Computed values

monoclinic Ba1 Be1 F1 O4 P1 (space group Cc) | G0W0 with the Bethe-Salpeter equation (from r2SCAN) | energy of the lowest direct exciton by G0W0 and the Bethe-Salpeter equation 8.78 eV | calculated binding energy of the exciton that the optical gap counts 1.14 eV
monoclinic In10 S14 Sn1 (space group Pm) | G0W0 with the Bethe-Salpeter equation (from r2SCAN) | energy of the lowest direct exciton by G0W0 and the Bethe-Salpeter equation 1.87 eV | calculated binding energy of the exciton that the optical gap counts 0.18 eV
gugiaite (Ca₂BeSi₂O₇) | G0W0 with the Bethe-Salpeter equation (from r2SCAN) | energy of the lowest direct exciton by G0W0 and the Bethe-Salpeter equation 7.78 eV | calculated binding energy of the exciton that the optical gap counts 0.86 eV
Bi6MoO12 (space group R-3) | G0W0 with the Bethe-Salpeter equation (from r2SCAN) | energy of the lowest direct exciton by G0W0 and the Bethe-Salpeter equation 2.76 eV | calculated binding energy of the exciton that the optical gap counts 0.30 eV
monoclinic ordered MoSe₀.₅S₁.₅ (space group P2₁/m) | G0W0 with the Wannier-Mott model (from r2SCAN) (remark: with the binding by the Wannier-Mott model) | energy of the lowest direct exciton by G0W0 and the Bethe-Salpeter equation 1.75 eV
tausonite (strontium titanate) | G0W0 with the Bethe-Salpeter equation (from r2SCAN) | energy of the lowest direct exciton by G0W0 and the Bethe-Salpeter equation 3.85 eV | calculated binding energy of the exciton that the optical gap counts 0.23 eV
tetragonal Al1 Ba1 In1 Te4 (space group P4/nbm) | G0W0 with the Wannier-Mott model (from r2SCAN) (remark: with the binding by the Wannier-Mott model) | energy of the lowest direct exciton by G0W0 and the Bethe-Salpeter equation 2.26 eV
orthorhombic silicon diarsenide | G0W0 with the Wannier-Mott model (from r2SCAN) (remark: with the binding by the Wannier-Mott model) | energy of the lowest direct exciton by G0W0 and the Bethe-Salpeter equation 1.79 eV
3R-silver indium oxide | G0W0 with the Wannier-Mott model (from r2SCAN) (remark: with the binding by the Wannier-Mott model) | energy of the lowest direct exciton by G0W0 and the Bethe-Salpeter equation 2.59 eV
cubic magnesium silicide (Mg₂Si) (space group Fm3̄m) | G0W0 with the Wannier-Mott model (from r2SCAN) (remark: with the binding by the Wannier-Mott model) | energy of the lowest direct exciton by G0W0 and the Bethe-Salpeter equation 2.66 eV
Ac2O3 (space group P-3m1) | G0W0 with the Bethe-Salpeter equation (from r2SCAN) | energy of the lowest direct exciton by G0W0 and the Bethe-Salpeter equation 5.04 eV | calculated binding energy of the exciton that the optical gap counts 0.46 eV
monoclinic N4 O3 Si3 Y2 (space group P2₁) | G0W0 with the Bethe-Salpeter equation (from r2SCAN) | energy of the lowest direct exciton by G0W0 and the Bethe-Salpeter equation 5.21 eV | calculated binding energy of the exciton that the optical gap counts 0.66 eV